Calculated properties

[transition-state theory on r2SCAN+rVV10] hydroxylated monoclinic-phase HfO2(001) at 7.6 bridging OH per nm², reaction O-H* + O-GaMe2* → (O)2GaMe* + CH4 (later ligand exchange; following O-H* + GaMe3 → O-GaMe2* + CH4; the grafted Ga is bonded to two O of the surface), simulation cell of area 1.06 nm² (remark: this method missed its lab check on barriers; may be largely strain): lg(k/s⁻¹) for passage through the transition state at 100 °C = -7.8, lg(k/s⁻¹) for passage through the transition state at 200 °C = -3.6, lg(k/s⁻¹) for passage through the transition state at 300 °C = -0.8, lg(k/s⁻¹) for passage through the transition state at 400 °C = 1.1
[binary-encounter-Bethe (BEB) theory on G0W0 levels//ωB97X-D3(BJ)] gaseous SeCl(NMe2), name: chloro(dimethylamido)selenium (remark: not checked against measurements): electron-impact ionization rate constant (Maxwellian EEDF, Te = 2 eV) = 5.8e-16 m³/s, electron-impact ionization rate constant (Maxwellian EEDF, Te = 3 eV) = 4.2e-15 m³/s, electron-impact ionization rate constant (Maxwellian EEDF, Te = 5 eV) = 2.5e-14 m³/s, electron-impact ionization rate constant (Maxwellian EEDF, Te = 10 eV) = 1.2e-13 m³/s
[r2SCAN+rVV10] fluorinated (-111) facet of m-HfO2 carrying 18.3 F per square nanometre, reaction Hf* + 4 F* + 2 pyridine(g) → Hf vacancy + HfF4(py)2(g) (py = pyridine) at a top Hf atom (originally bonded to 6 F; already out on the surface, 6.3 Å from its lattice site), reconstructed surface, 1.31 nm² cell (remark: not checked against measurements; the surface has many rebuilt forms, and lower ones may exist; the surface is metastable, as it has a lower form): overall reaction energy per removed atom = 0.32 eV
[harmonic transition-state theory on r2SCAN+rVV10//rev-vdW-DF2] reaction Cu(hfac)(cod)* + O* → Cu(cod)* + CF3C(O)2CHC(CF3)O* on Cu(111), cod: 1,5-cyclooctadiene, hfac: hexafluoroacetylacetonate (remark: the same calculation in rev-vdW-DF2 missed its lab check on barriers; the saddle is only one stage's, and another may be higher; a lower minimum lies just before the saddle; DFT didn't follow the whole path): log10 of the forward rate coefficient in s⁻¹ per surface site at 200 °C, for unit coverages of the reactants = 13.0, log10 of the forward rate coefficient in s⁻¹ per surface site at 300 °C, for unit coverages of the reactants = 13.1, log10 of the forward rate coefficient in s⁻¹ per surface site at 400 °C, for unit coverages of the reactants = 13.1
[HSE06] vacant O site near the interface of the ZrO2/SiO2 stack on the (001) face of Si, d = 1.7 Å into a-SiO2 from the second SiO2–ZrO2 interface (#3), 2 Si nearest neighbours (remark: one site in one model; includes a wider rearrangement of the stack; not converged with the cell's size; this method missed its lab check): U_eff (q = +1) = -2.09 eV
[RPBE on rescaled r2SCAN geometries] Pt [#225], Ar(i) defect, minimum-energy Ar_Pt kick-out configuration, Ar adjacent to 13 Pt, Pt host atoms displaced from lattice sites, Ar from Ar gas (remark: not checked against measurements; run without spin, though r2SCAN would give the crystal moments; the small cell strains the interstitial, raising its energy): solution energy E_sol excluding zero-point energy = 10.27 eV, solution energy including r2SCAN zero-point energy = 10.31 eV
[HSE06 on r2SCAN+rVV10 geometries] Hf0.5Zr0.5O2:Zn (3.12 cat%) in the monoclinic P21/c phase with compensating V_O on 1.56% of sites, on a (001) polar-phase template at +2% epitaxial strain, in its own energetically favored orientation, one Zr16Hf15ZnO63 quasirandom configuration (remark: not checked against measurements): highest occupied state relative to that of the polar Pca2_1 film (anion alignment) = -0.02 eV, conduction band edge relative to that of the polar Pca21 film, with levels aligned at the anions = 0.28 eV
[ωB97X-D3(BJ)] gas-phase reaction of W(CO)5 with H2S giving the oxidative-addition product WH(SH)(CO)5: Δ‡S at 298 K and 1 bar (singlet PES, referenced to separated reactants) = -137.3 J/(mol K), ZPVE term in the enthalpy barrier for the singlet channel with respect to infinitely separated reactants = -0.5 kJ/mol
[r2SCAN+rVV10] tetragonal (P42/nmc) Hf0.5Zr0.5O2 with Ga on 3.12% of the cation sites and P on 3.12% of the cation sites, stress-free, one quasi-random Hf15Zr15GaPO64 cell (remark: this method missed its lab check): energy relative to the polar orthorhombic Pca2_1 phase = -28.8 meV per formula unit
[one-shot HSE06 on r2SCAN+rVV10 orbitals and geometries] free-standing (101)-oriented anatase TiO2 film (I41/amd, 6 cation layers thick), 2×1 cell, bare, 2 Y_Ti + 1 V_O per 39 Å² cell, dopants in the second cation layer (remark: the same calculation in r2SCAN+rVV10 missed its lab check): segregation energy ΔE_seg (zero for Y at the film centre, negative = more stable) = -0.204 eV per Y
[G0W0@ωB97X-D3(BJ)//ωB97X-D3(BJ)] gaseous Zr(OEt)4, name: tetraethoxozirconium (remark: not checked against measurements): binding energy of occupied level 1 counted down from the HOMO, degenerate levels counted once = 9.7 eV, binding energy of occupied level 2 counted down from the HOMO, degenerate levels counted once = 10.3 eV, binding energy of occupied level 3 counted down from the HOMO, degenerate levels counted once = 10.9 eV, binding energy of occupied level 4 counted down from the HOMO, degenerate levels counted once = 10.9 eV, binding energy of occupied level 5 counted down from the HOMO, degenerate levels counted once = 13.1 eV, binding energy of occupied level 6 counted down from the HOMO, degenerate levels counted once = 13.5 eV
[B3LYP-D4/C-PCM with no outer waters] [Ge(C6H4O2)2(OH)(H2O)]− in water, octahedral, singlet, ligand bound by 4 phenolic O; ligand, in any protonation state: catecholate: shortest bond length from Ge to the ligand's phenolic O = 1.890 Å, longest bond length from Ge to the ligand's phenolic O = 1.910 Å, length of the Ge–O(H) bond = 1.836 Å, Ge–Ow bond distance = 2.175 Å